Crystal  Symmetry  Case  Theory  Remark  Average electron speed at the Fermi level [10⁵ m/s]
Ta2PtCu  P4/mmm  -  r2SCAN+SOC  doubtful  3.727
Au3Cd  Pm-3m  at 6 GPa  vdW-DF-C09  doubtful  11.58